Simulation summary

| Compound | Case | Functional | Remark | Result |
|---|---|---|---|---|
| P-for-S substitution in a suspended 2H Janus WSSe monolayer | - | r2SCAN+rVV10 | not checked against measurements | formation energy when neutral (from black P and α-S) 2.01 eV |
| gas-phase dissociative ionization e⁻ + SnCl3(dmae) → SnCl3⁺ + dmae + 2 e⁻ | dmae: 2-dimethylaminoethoxo | B2GP-PLYP-D3(BJ)//ωB97X-D3(BJ) | not checked against measurements | thermochemical threshold energy at 0 K 12.57 eV |
| two-atom system of uncharged Mg and Ru in free space | lowest electronic state found, relative to the separate atoms | scalar-relativistic CCSD(T) | not checked against measurements | interaction energy (2.4 Å apart) -0.605 eV |
| low-density non-crystalline InGaZnO₄ (mass density 5.53 g/cm³) | In atom (bonded to 5 O; 3.67 Å from the defect) at an O vacancy (charge 0; the missing O was bonded to 2 In and 1 Ga; nearest metals Ga at 1.2 Å, In at 1.8 Å, In at 2.6 Å, Ga at 3.3 Å and Zn at 3.6 Å) | LAK on r2SCAN geometries | such values missed their lab check, which had only other elements; a learned potential made the glass | quadrupole coupling C_Q of ¹¹⁵In -268 MHz |